Calculated properties

Formula	Space group	System	Functional	Remark	Result
Mo₂V₂S₅Se₃	Pm	point defect Sb_{V} (next to 1 S and 5 Se), on 1 of 4 sublattice sites	LDA	-	density of states within about 0.4 eV of the Fermi level 0.500 states/eV per atom; largest spin moment on one atom 0.004 μB
Zr₂ZnAl	I4/mmm	(100) facet, 4.3 Å slab	LDA	-	density of states within about 0.2 eV of the Fermi level 1.720 states/eV per atom
Au₂Bi₃	P6₃/mmc	-	GAM	-	density of states within about 0.4 eV of the Fermi level 0.393 states/eV per atom
Nb₃WC₄	R3̄m	(112̄0) facet, 7.8 Å slab	r2SCAN	-	theoretical band gap 0.00 eV
double perovskite La₂CoPtO₆	-	(010) facet, 11.6 Å slab	optB88-vdW	doubtful: it includes the strain energy of another functional's geometry	surface energy 1.33 J/m2
PtCuGa₄	P4/mmm	-	r2SCAN	-	volume 16.6 Å³/atom
WTi₃C₄	I4/mmm	(100) facet, 6.4 Å slab	HSE12s	-	work function 3.72 eV
ordered Hf₀.₅Ti₀.₅Mn₂	F4̄3m	point defect Zr_{Ti}, on 1 of 4 sublattice sites	N12	-	substitution energy 0.22 eV
Li2PtBr6	P-31m	sheet, 1 layer	HSE06+D3	-	mean distance to the nearest neighbour 2.522 Å; height between the outermost atoms 2.882 Å; lattice constant a 6.551 Å
ScZrRh6	P4/mmm	neutral Rh vacancy (site 2 of 2), 32-atom cell, from the pure elements	HSE06	doubtful: it includes the strain energy of another functional's geometry	formation energy 2.59 eV
IrAg2Zn5	C2/m	-	PBEsol	-	density of states within about 0.4 eV of the Fermi level 0.290 states/eV per atom
ScNiSn	F4̄3m	-	r2SCAN+rVV10	-	theoretical band gap 0.00 eV
B2 PdCu	Pm3̄m	point defect Si_{Cu}, 12.5% Si-doped	HSE06	-	density of states within about 0.4 eV of the Fermi level 0.169 states/eV per atom
Ba₂CaAg₂S₄	C2/m	-	HSE06	-	theoretical band gap 2.46 eV
Cd₅OS₄	I4̄m2	(100) facet, 8.1 Å slab	HSE06	doubtful: the cells may differ in a second way, such as a distortion that only some of them made, so their differences needn't come from the stated change	electron affinity 4.21 eV
ordered Ba₂.₅Ca₀.₅Mg₂	P4/mmm	(101) facet, 16.7 Å slab	HSE06	-	density of states within about 0.2 eV of the Fermi level 0.994 states/eV per atom
NpCu₂Ge₂	I4/mmm	(100) facet, 6.0 Å slab	r2SCAN	-	net magnetic moment 0.90 μB/atom
Sc4Ru7Ge6	Im-3m	Si substituting for Ge, 1 in 12	r2SCAN	-	substitution energy -0.40 eV
Sr₂Pd₃AsP₂	Immm	neutral point defect Sr_{Pd} (site 1 of 4), pure-element reservoirs, 32-atom supercell	rev-vdW-DF2	doubtful: it includes the strain energy of another functional's geometry	formation energy 0.92 eV
AgCu₂BiF₈	I422	neutral point defect V_{F}, periodic cell with 24 atoms	PBEsol	-	net spin moment of the cell 3 μB; largest spin moment on one atom 0.631 μB
C15 TiCo₂	Fd3̄m	-	revTPSS	-	density of states within about 0.4 eV of the Fermi level 1.384 states/eV per atom; spin polarisation near the Fermi level -31.76 %; largest spin moment on one atom 0.941 μB
BaPt3Ni2	P6/mmm	neutral Ba vacancy, 36-atom cell	optB88-vdW	-	density of states within about 0.4 eV of the Fermi level 1.286 states/eV per atom
Ba2Pt5Ga4	Fmmm	Zn substituting for Ga, 1 in 12	r2SCAN	-	substitution energy 0.31 eV
NiCuAl₂	Cm	neutral point defect V_{Al} (next to 9 Al and 3 Ni), pure-element reservoirs, 36-atom supercell	LDA	doubtful: it includes the strain energy of another functional's geometry	formation energy 1.72 eV
Ta₂Sn₃SSe₉	P1	neutral point defect V_{Se} (site 1 of 9), periodic cell with 30 atoms	rVV10	-	density of states within about 0.4 eV of the Fermi level 0.308 states/eV per atom
Zr4PdAu	P4/mmm	(110) surface, 9.3 Å film	r2SCAN+D3(BJ)-ATM	-	density of states within about 0.2 eV of the Fermi level 1.105 states/eV per atom
Ba2ZrGeO6	Fm-3m	Ti substituting for Ge, 1 in 4	r2SCAN	-	lattice constant a 8.115 Å; mean distance from the doped site to its 6 nearest neighbours 1.973 Å; change in volume per atom 1.012 %
Ir3Rh	I4/mmm	(100) surface, 5.7 Å film	r2SCAN+rVV10	-	surface energy 3.46 J/m2
CaPt₃B	P6̄m2	neutral point defect Pt_{B}, periodic cell with 30 atoms	PBEsol	-	density of states within about 0.4 eV of the Fermi level 0.318 states/eV per atom
ordered LaGa₀.₅Al₂.₅	Amm2	-	PET-MAD-S 1.6 (machine-learned potential)	-	formation energy -0.53 eV/atom
Sn₄PtS₃Se₇	Cm	-	HISS	-	theoretical band gap 1.74 eV
cadmium germanium nitride	I4̄2d	-	HSE06	-	volume 13.0 Å³/atom